| compound | space group | case | method | result |
|---|---|---|---|---|
| BaLaPd2P2 | P-3m1 | -1.2% biaxial strain in the (0001) plane | SG4 | theoretical E$_{g}$ 0.00 eV |
| NdNiAl$_{2}$ | Cmcm, no. 63 | uniaxial [001] strain of +2% | PET-OMat-S (machine-learned potential) | volume 19.2 Å³ per atom |
| Y$_{2}$RePt$_{3}$Si$_{4}$ | P-4m2, no. 115 | (001) biaxial strain, ε = +3% | PBEsol | DOS within ~0.2 eV of E$_{F}$ 0.386 states/eV per atom; energy difference ΔE with respect to the unstrained lattice 23.24 meV/atom; half-trace of the in-plane stress tensor (compression negative) 7.255 GPa |
| CdHgZn$_{6}$Te$_{8}$ | Cm, no. 8 | uniaxial [010] strain of -3% | Stillinger-Weber (force field) | volume 29.3 Å³ per atom |